First-principles data

At the r2SCAN+rVV10 level, cubic Sc3Bi (Pm-3m) shows a modulus of elasticity in shear of 27 GPa and a Young's modulus E of 72 GPa.